{"formula": "Ga dangling bond (backed by two As and one O) with Mg in place of the Ga near the interface of Al2O3 on Ga-terminated GaAs(001)", "case": "0.7 Å into the GaAs from interface 1, the upper cation-terminated (001) face of GaAs against Al2O3", "xc": "r²SCAN", "remark": "one site in one model; the defect moves or rebonds away from this site; not checked against measurements", "passivation reaction energy (negative if exothermic) exchanging atoms with hcp Mg and α-Ga (Fermi level at mid-gap of GaAs) [eV]": -1.97}